When gaseous BiI2 (name: bismuth diiodide) is calculated with G0W0@ωB97X-D3(BJ)//ωB97X-D3(BJ) (remark: not checked against measurements), the binding energy of occupied level 1 (counted from the highest, with levels of like energy grouped) is 7.9 eV, the binding energy of occupied level 2 (counted from the highest, with levels of like energy grouped) is 9.5 eV, the binding energy of occupied level 3 (counted from the highest, with levels of like energy grouped) is 9.7 eV, the binding energy of occupied level 4 (counted from the highest, with levels of like energy grouped) is 9.9 eV, the binding energy of occupied level 5 (counted from the highest, with levels of like energy grouped) is 10.2 eV and the binding energy of occupied level 6 (counted from the highest, with levels of like energy grouped) is 10.8 eV.
We ran G0W0@ωB97X-D3(BJ)//ωB97X-D3(BJ) on gaseous CBr2 (name: dibromomethylene) and found that its binding energy of occupied level 1 (counted from the highest, with levels of like energy grouped) is 9.6 eV, its binding energy of occupied level 2 (counted from the highest, with levels of like energy grouped) is 10.9 eV, its binding energy of occupied level 3 (counted from the highest, with levels of like energy grouped) is 11.4 eV, its binding energy of occupied level 4 (counted from the highest, with levels of like energy grouped) is 13.1 eV, its binding energy of occupied level 5 (counted from the highest, with levels of like energy grouped) is 13.3 eV and its binding energy of occupied level 6 (counted from the highest, with levels of like energy grouped) is 14.6 eV.
We ran G0W0@ωB97X-D3(BJ)//ωB97X-D3(BJ) on gaseous SiMe3(StBu) (name: (tert-butanethiolato)trimethylsilane) and found that its binding energy of occupied level 1 (counted from the highest, with levels of like energy grouped) is 8.7 eV, its binding energy of occupied level 2 (counted from the highest, with levels of like energy grouped) is 10.0 eV, its binding energy of occupied level 3 (counted from the highest, with levels of like energy grouped) is 10.7 eV, its binding energy of occupied level 4 (counted from the highest, with levels of like energy grouped) is 11.1 eV, its binding energy of occupied level 5 (counted from the highest, with levels of like energy grouped) is 11.5 eV and its binding energy of occupied level 6 (counted from the highest, with levels of like energy grouped) is 12.1 eV.
We ran G0W0@ωB97X-D3(BJ)//ωB97X-D3(BJ) on gaseous La(NH2) (name: amidolanthanum) (remark: not checked against measurements) and found that its binding energy of occupied level 1 (counted from the highest, with levels of like energy grouped) is 5.4 eV, its binding energy of occupied level 2 (counted from the highest, with levels of like energy grouped) is 9.5 eV, its binding energy of occupied level 3 (counted from the highest, with levels of like energy grouped) is 12.0 eV, its binding energy of occupied level 4 (counted from the highest, with levels of like energy grouped) is 15.8 eV, its binding energy of occupied level 5 (counted from the highest, with levels of like energy grouped) is 24.4 eV and its binding energy of occupied level 6 (counted from the highest, with levels of like energy grouped) is 26.4 eV.
We ran G0W0@ωB97X-D3(BJ)//ωB97X-D3(BJ) on gaseous Rh(CO)(NH3) (name: ammine(carbonyl)rhodium) (remark: not checked against measurements) and found that its binding energy of occupied level 1 (counted from the highest, with levels of like energy grouped) is 6.6 eV, its binding energy of occupied level 2 (counted from the highest, with levels of like energy grouped) is 7.3 eV, its binding energy of occupied level 3 (counted from the highest, with levels of like energy grouped) is 8.1 eV, its binding energy of occupied level 4 (counted from the highest, with levels of like energy grouped) is 8.4 eV, its binding energy of occupied level 5 (counted from the highest, with levels of like energy grouped) is 8.7 eV and its binding energy of occupied level 6 (counted from the highest, with levels of like energy grouped) is 9.1 eV.
We ran G0W0@ωB97X-D3(BJ)//ωB97X-D3(BJ) on gaseous WCl5(SH) (name: pentachloro(sulfanyl)tungsten) (remark: not checked against measurements) and found that its binding energy of occupied level 1 (counted from the highest, with levels of like energy grouped) is 10.2 eV, its binding energy of occupied level 2 (counted from the highest, with levels of like energy grouped) is 11.1 eV, its binding energy of occupied level 3 (counted from the highest, with levels of like energy grouped) is 11.4 eV, its binding energy of occupied level 4 (counted from the highest, with levels of like energy grouped) is 11.8 eV, its binding energy of occupied level 5 (counted from the highest, with levels of like energy grouped) is 12.6 eV and its binding energy of occupied level 6 (counted from the highest, with levels of like energy grouped) is 13.4 eV.
We ran G0W0@ωB97X-D3(BJ)//ωB97X-D3(BJ) on gaseous P(OH)(OiPr)2 (name: hydroxydiisopropoxyphosphine) and found that its binding energy of occupied level 1 (counted from the highest, with levels of like energy grouped) is 9.3 eV, its binding energy of occupied level 2 (counted from the highest, with levels of like energy grouped) is 10.7 eV, its binding energy of occupied level 3 (counted from the highest, with levels of like energy grouped) is 11.1 eV, its binding energy of occupied level 4 (counted from the highest, with levels of like energy grouped) is 11.7 eV, its binding energy of occupied level 5 (counted from the highest, with levels of like energy grouped) is 12.1 eV and its binding energy of occupied level 6 (counted from the highest, with levels of like energy grouped) is 12.5 eV.
We ran G0W0@ωB97X-D3(BJ)//ωB97X-D3(BJ) on gaseous AsCl2(NHtBu) (name: (tert-butylamino)dichloroarsine) and found that its binding energy of occupied level 1 (counted from the highest, with levels of like energy grouped) is 9.6 eV, its binding energy of occupied level 2 (counted from the highest, with levels of like energy grouped) is 10.2 eV, its binding energy of occupied level 3 (counted from the highest, with levels of like energy grouped) is 11.1 eV, its binding energy of occupied level 4 (counted from the highest, with levels of like energy grouped) is 11.6 eV, its binding energy of occupied level 5 (counted from the highest, with levels of like energy grouped) is 11.7 eV and its binding energy of occupied level 6 (counted from the highest, with levels of like energy grouped) is 12.3 eV.
We ran G0W0@ωB97X-D3(BJ)//ωB97X-D3(BJ) on gaseous PMe2(NEtMe) (name: (ethylmethylamino)dimethylphosphine) and found that its binding energy of occupied level 1 (counted from the highest, with levels of like energy grouped) is 8.5 eV, its binding energy of occupied level 2 (counted from the highest, with levels of like energy grouped) is 8.5 eV, its binding energy of occupied level 3 (counted from the highest, with levels of like energy grouped) is 11.8 eV, its binding energy of occupied level 4 (counted from the highest, with levels of like energy grouped) is 12.0 eV, its binding energy of occupied level 5 (counted from the highest, with levels of like energy grouped) is 12.5 eV and its binding energy of occupied level 6 (counted from the highest, with levels of like energy grouped) is 13.2 eV.
We ran G0W0@ωB97X-D3(BJ)//ωB97X-D3(BJ) on gaseous Ni(NMe2) (name: (dimethylamido)nickel) (remark: not checked against measurements) and found that its binding energy of occupied level 1 (counted from the highest, with levels of like energy grouped) is 7.2 eV, its binding energy of occupied level 2 (counted from the highest, with levels of like energy grouped) is 7.4 eV, its binding energy of occupied level 3 (counted from the highest, with levels of like energy grouped) is 7.7 eV, its binding energy of occupied level 4 (counted from the highest, with levels of like energy grouped) is 8.0 eV, its binding energy of occupied level 5 (counted from the highest, with levels of like energy grouped) is 8.2 eV and its binding energy of occupied level 6 (counted from the highest, with levels of like energy grouped) is 8.3 eV.
When gaseous WF5(NHMe) (name: pentafluoro(methylamido)tungsten) is calculated with G0W0@ωB97X-D3(BJ)//ωB97X-D3(BJ) (remark: not checked against measurements), the binding energy of occupied level 1 (counted from the highest, with levels of like energy grouped) is 11.1 eV, the binding energy of occupied level 2 (counted from the highest, with levels of like energy grouped) is 13.7 eV, the binding energy of occupied level 3 (counted from the highest, with levels of like energy grouped) is 14.2 eV, the binding energy of occupied level 4 (counted from the highest, with levels of like energy grouped) is 14.6 eV, the binding energy of occupied level 5 (counted from the highest, with levels of like energy grouped) is 15.0 eV and the binding energy of occupied level 6 (counted from the highest, with levels of like energy grouped) is 15.2 eV.
When gaseous RuO2H2 (name: dihydridodioxoruthenium) is calculated with G0W0@ωB97X-D3(BJ)//ωB97X-D3(BJ) (remark: not checked against measurements), the binding energy of occupied level 1 (counted from the highest, with levels of like energy grouped) is 11.0 eV, the binding energy of occupied level 2 (counted from the highest, with levels of like energy grouped) is 12.5 eV, the binding energy of occupied level 3 (counted from the highest, with levels of like energy grouped) is 12.6 eV, the binding energy of occupied level 4 (counted from the highest, with levels of like energy grouped) is 13.1 eV, the binding energy of occupied level 5 (counted from the highest, with levels of like energy grouped) is 13.7 eV and the binding energy of occupied level 6 (counted from the highest, with levels of like energy grouped) is 14.7 eV.
We ran G0W0@ωB97X-D3(BJ)//ωB97X-D3(BJ) on gaseous Mo(EtCp)2H2 (name: bis(ethylcyclopentadienyl)dihydridomolybdenum) (remark: not checked against measurements) and found that its binding energy of occupied level 1 (counted from the highest, with levels of like energy grouped) is 6.1 eV, its binding energy of occupied level 2 (counted from the highest, with levels of like energy grouped) is 8.6 eV, its binding energy of occupied level 3 (counted from the highest, with levels of like energy grouped) is 9.0 eV, its binding energy of occupied level 4 (counted from the highest, with levels of like energy grouped) is 9.2 eV, its binding energy of occupied level 5 (counted from the highest, with levels of like energy grouped) is 9.3 eV and its binding energy of occupied level 6 (counted from the highest, with levels of like energy grouped) is 9.5 eV.
We ran G0W0@ωB97X-D3(BJ)//ωB97X-D3(BJ) on gaseous LaH(OEt)2 (name: diethoxohydridolanthanum) (remark: not checked against measurements) and found that its binding energy of occupied level 1 (counted from the highest, with levels of like energy grouped) is 8.2 eV, its binding energy of occupied level 2 (counted from the highest, with levels of like energy grouped) is 9.8 eV, its binding energy of occupied level 3 (counted from the highest, with levels of like energy grouped) is 9.9 eV, its binding energy of occupied level 4 (counted from the highest, with levels of like energy grouped) is 12.9 eV, its binding energy of occupied level 5 (counted from the highest, with levels of like energy grouped) is 13.2 eV and its binding energy of occupied level 6 (counted from the highest, with levels of like energy grouped) is 13.6 eV.
When gaseous BOCl2 (name: dichlorooxoboron) is calculated with G0W0@ωB97X-D3(BJ)//ωB97X-D3(BJ) (remark: not checked against measurements), the binding energy of occupied level 1 (counted from the highest, with levels of like energy grouped) is 12.4 eV, the binding energy of occupied level 2 (counted from the highest, with levels of like energy grouped) is 12.7 eV, the binding energy of occupied level 3 (counted from the highest, with levels of like energy grouped) is 12.8 eV, the binding energy of occupied level 4 (counted from the highest, with levels of like energy grouped) is 12.9 eV, the binding energy of occupied level 5 (counted from the highest, with levels of like energy grouped) is 13.1 eV and the binding energy of occupied level 6 (counted from the highest, with levels of like energy grouped) is 13.2 eV.
We ran G0W0@ωB97X-D3(BJ)//ωB97X-D3(BJ) on gaseous Si(NEt2) (name: (diethylamido)silicon) (remark: not checked against measurements) and found that its binding energy of occupied level 1 (counted from the highest, with levels of like energy grouped) is 6.6 eV, its binding energy of occupied level 2 (counted from the highest, with levels of like energy grouped) is 9.4 eV, its binding energy of occupied level 3 (counted from the highest, with levels of like energy grouped) is 9.9 eV, its binding energy of occupied level 4 (counted from the highest, with levels of like energy grouped) is 10.6 eV, its binding energy of occupied level 5 (counted from the highest, with levels of like energy grouped) is 12.6 eV and its binding energy of occupied level 6 (counted from the highest, with levels of like energy grouped) is 12.6 eV.
We ran G0W0@ωB97X-D3(BJ)//ωB97X-D3(BJ) on gaseous Al(EtCp) (name: (ethylcyclopentadienyl)aluminium) and found that its binding energy of occupied level 1 (counted from the highest, with levels of like energy grouped) is 7.9 eV.
When gaseous B(allyl)Me2 (name: (allyl)dimethylborane) is calculated with G0W0@ωB97X-D3(BJ)//ωB97X-D3(BJ), the binding energy of occupied level 1 (counted from the highest, with levels of like energy grouped) is 9.4 eV, the binding energy of occupied level 2 (counted from the highest, with levels of like energy grouped) is 11.2 eV, the binding energy of occupied level 3 (counted from the highest, with levels of like energy grouped) is 11.5 eV, the binding energy of occupied level 4 (counted from the highest, with levels of like energy grouped) is 12.6 eV, the binding energy of occupied level 5 (counted from the highest, with levels of like energy grouped) is 13.2 eV and the binding energy of occupied level 6 (counted from the highest, with levels of like energy grouped) is 13.7 eV.
When gaseous LaPhCl2 (name: dichloro(phenyl)lanthanum) is calculated with G0W0@ωB97X-D3(BJ)//ωB97X-D3(BJ) (remark: not checked against measurements), the binding energy of occupied level 1 (counted from the highest, with levels of like energy grouped) is 9.1 eV, the binding energy of occupied level 2 (counted from the highest, with levels of like energy grouped) is 9.4 eV, the binding energy of occupied level 3 (counted from the highest, with levels of like energy grouped) is 9.6 eV, the binding energy of occupied level 4 (counted from the highest, with levels of like energy grouped) is 11.0 eV, the binding energy of occupied level 5 (counted from the highest, with levels of like energy grouped) is 11.2 eV and the binding energy of occupied level 6 (counted from the highest, with levels of like energy grouped) is 11.4 eV.
We ran G0W0@ωB97X-D3(BJ)//ωB97X-D3(BJ) on gaseous RuHF (name: fluorohydridoruthenium) (remark: not checked against measurements; a ground state's spin is unsure) and found that its binding energy of occupied level 1 (counted from the highest, with levels of like energy grouped) is 9.7 eV, its binding energy of occupied level 2 (counted from the highest, with levels of like energy grouped) is 10.0 eV, its binding energy of occupied level 3 (counted from the highest, with levels of like energy grouped) is 11.2 eV, its binding energy of occupied level 4 (counted from the highest, with levels of like energy grouped) is 11.3 eV, its binding energy of occupied level 5 (counted from the highest, with levels of like energy grouped) is 11.9 eV and its binding energy of occupied level 6 (counted from the highest, with levels of like energy grouped) is 12.1 eV.
We ran G0W0@ωB97X-D3(BJ)//ωB97X-D3(BJ) on gaseous TaO2Br (name: bromodioxotantalum) (remark: not checked against measurements) and found that its binding energy of occupied level 1 (counted from the highest, with levels of like energy grouped) is 10.9 eV, its binding energy of occupied level 2 (counted from the highest, with levels of like energy grouped) is 11.3 eV, its binding energy of occupied level 3 (counted from the highest, with levels of like energy grouped) is 12.1 eV, its binding energy of occupied level 4 (counted from the highest, with levels of like energy grouped) is 12.3 eV, its binding energy of occupied level 5 (counted from the highest, with levels of like energy grouped) is 12.9 eV and its binding energy of occupied level 6 (counted from the highest, with levels of like energy grouped) is 13.1 eV.
When gaseous TiF3(NH2) (name: amidotrifluorotitanium) is calculated with G0W0@ωB97X-D3(BJ)//ωB97X-D3(BJ) (remark: not checked against measurements), the binding energy of occupied level 1 (counted from the highest, with levels of like energy grouped) is 11.1 eV, the binding energy of occupied level 2 (counted from the highest, with levels of like energy grouped) is 14.5 eV, the binding energy of occupied level 3 (counted from the highest, with levels of like energy grouped) is 14.8 eV, the binding energy of occupied level 4 (counted from the highest, with levels of like energy grouped) is 15.1 eV, the binding energy of occupied level 5 (counted from the highest, with levels of like energy grouped) is 15.6 eV and the binding energy of occupied level 6 (counted from the highest, with levels of like energy grouped) is 15.9 eV.
We ran G0W0@ωB97X-D3(BJ)//ωB97X-D3(BJ) on gaseous AlH(NMe2) (name: (dimethylamido)hydridoaluminium) (remark: not checked against measurements) and found that its binding energy of occupied level 1 (counted from the highest, with levels of like energy grouped) is 7.9 eV, its binding energy of occupied level 2 (counted from the highest, with levels of like energy grouped) is 8.8 eV, its binding energy of occupied level 3 (counted from the highest, with levels of like energy grouped) is 11.3 eV, its binding energy of occupied level 4 (counted from the highest, with levels of like energy grouped) is 11.7 eV, its binding energy of occupied level 5 (counted from the highest, with levels of like energy grouped) is 12.9 eV and its binding energy of occupied level 6 (counted from the highest, with levels of like energy grouped) is 13.1 eV.
We ran G0W0@ωB97X-D3(BJ)//ωB97X-D3(BJ) on gaseous Hf(NMe2)2(OH)2 (name: bis(dimethylamido)dihydroxohafnium) (remark: not checked against measurements) and found that its binding energy of occupied level 1 (counted from the highest, with levels of like energy grouped) is 7.9 eV, its binding energy of occupied level 2 (counted from the highest, with levels of like energy grouped) is 8.4 eV, its binding energy of occupied level 3 (counted from the highest, with levels of like energy grouped) is 10.9 eV, its binding energy of occupied level 4 (counted from the highest, with levels of like energy grouped) is 11.1 eV, its binding energy of occupied level 5 (counted from the highest, with levels of like energy grouped) is 11.3 eV and its binding energy of occupied level 6 (counted from the highest, with levels of like energy grouped) is 11.7 eV.
We ran G0W0@ωB97X-D3(BJ)//ωB97X-D3(BJ) on gaseous AlBr3(NCMe) (name: (acetonitrile)tribromoaluminium) and found that its binding energy of occupied level 1 (counted from the highest, with levels of like energy grouped) is 9.8 eV.
We ran G0W0@ωB97X-D3(BJ)//ωB97X-D3(BJ) on gaseous NHBr (name: bromohydridonitrogen) (remark: not checked against measurements) and found that its binding energy of occupied level 1 (counted from the highest, with levels of like energy grouped) is 10.5 eV, its binding energy of occupied level 2 (counted from the highest, with levels of like energy grouped) is 10.6 eV, its binding energy of occupied level 3 (counted from the highest, with levels of like energy grouped) is 10.9 eV, its binding energy of occupied level 4 (counted from the highest, with levels of like energy grouped) is 12.1 eV, its binding energy of occupied level 5 (counted from the highest, with levels of like energy grouped) is 13.1 eV and its binding energy of occupied level 6 (counted from the highest, with levels of like energy grouped) is 13.7 eV.
We ran G0W0@ωB97X-D3(BJ)//ωB97X-D3(BJ) on gaseous TiPhCl3 (name: trichloro(phenyl)titanium) (remark: not checked against measurements) and found that its binding energy of occupied level 1 (counted from the highest, with levels of like energy grouped) is 9.7 eV, its binding energy of occupied level 2 (counted from the highest, with levels of like energy grouped) is 10.6 eV, its binding energy of occupied level 3 (counted from the highest, with levels of like energy grouped) is 11.5 eV, its binding energy of occupied level 4 (counted from the highest, with levels of like energy grouped) is 12.0 eV, its binding energy of occupied level 5 (counted from the highest, with levels of like energy grouped) is 12.5 eV and its binding energy of occupied level 6 (counted from the highest, with levels of like energy grouped) is 12.6 eV.
When gaseous ReOCl3 (name: trichlorooxorhenium) is calculated with G0W0@ωB97X-D3(BJ)//ωB97X-D3(BJ) (remark: not checked against measurements), the binding energy of occupied level 1 (counted from the highest, with levels of like energy grouped) is 9.2 eV, the binding energy of occupied level 2 (counted from the highest, with levels of like energy grouped) is 11.8 eV, the binding energy of occupied level 3 (counted from the highest, with levels of like energy grouped) is 12.3 eV, the binding energy of occupied level 4 (counted from the highest, with levels of like energy grouped) is 12.4 eV, the binding energy of occupied level 5 (counted from the highest, with levels of like energy grouped) is 13.0 eV and the binding energy of occupied level 6 (counted from the highest, with levels of like energy grouped) is 13.4 eV.
When gaseous LaMe (name: methyllanthanum) is calculated with G0W0@ωB97X-D3(BJ)//ωB97X-D3(BJ) (remark: not checked against measurements), the binding energy of occupied level 1 (counted from the highest, with levels of like energy grouped) is 5.5 eV, the binding energy of occupied level 2 (counted from the highest, with levels of like energy grouped) is 8.9 eV, the binding energy of occupied level 3 (counted from the highest, with levels of like energy grouped) is 13.4 eV, the binding energy of occupied level 4 (counted from the highest, with levels of like energy grouped) is 20.9 eV and the binding energy of occupied level 5 (counted from the highest, with levels of like energy grouped) is 26.4 eV.
We ran G0W0@ωB97X-D3(BJ)//ωB97X-D3(BJ) on gaseous Cu(nacnac)(CNMe) (name: (N,N'-dimethyl-2,4-pentanediiminato)(methyl isocyanide)copper) (remark: not checked against measurements) and found that its binding energy of occupied level 1 (counted from the highest, with levels of like energy grouped) is 6.3 eV, its binding energy of occupied level 2 (counted from the highest, with levels of like energy grouped) is 6.8 eV, its binding energy of occupied level 3 (counted from the highest, with levels of like energy grouped) is 7.7 eV, its binding energy of occupied level 4 (counted from the highest, with levels of like energy grouped) is 8.1 eV, its binding energy of occupied level 5 (counted from the highest, with levels of like energy grouped) is 8.2 eV and its binding energy of occupied level 6 (counted from the highest, with levels of like energy grouped) is 8.5 eV.
When gaseous CoO(OH)2 (name: dihydroxooxocobalt) is calculated with G0W0@ωB97X-D3(BJ)//ωB97X-D3(BJ) (remark: not checked against measurements), the binding energy of occupied level 1 (counted from the highest, with levels of like energy grouped) is 11.0 eV, the binding energy of occupied level 2 (counted from the highest, with levels of like energy grouped) is 11.4 eV, the binding energy of occupied level 3 (counted from the highest, with levels of like energy grouped) is 11.6 eV, the binding energy of occupied level 4 (counted from the highest, with levels of like energy grouped) is 11.7 eV, the binding energy of occupied level 5 (counted from the highest, with levels of like energy grouped) is 11.9 eV and the binding energy of occupied level 6 (counted from the highest, with levels of like energy grouped) is 12.1 eV.
When gaseous GeEt2Cl2 (name: dichlorodiethylgermane) is calculated with G0W0@ωB97X-D3(BJ)//ωB97X-D3(BJ), the binding energy of occupied level 1 (counted from the highest, with levels of like energy grouped) is 10.5 eV, the binding energy of occupied level 2 (counted from the highest, with levels of like energy grouped) is 11.3 eV, the binding energy of occupied level 3 (counted from the highest, with levels of like energy grouped) is 11.6 eV, the binding energy of occupied level 4 (counted from the highest, with levels of like energy grouped) is 12.2 eV, the binding energy of occupied level 5 (counted from the highest, with levels of like energy grouped) is 12.6 eV and the binding energy of occupied level 6 (counted from the highest, with levels of like energy grouped) is 12.9 eV.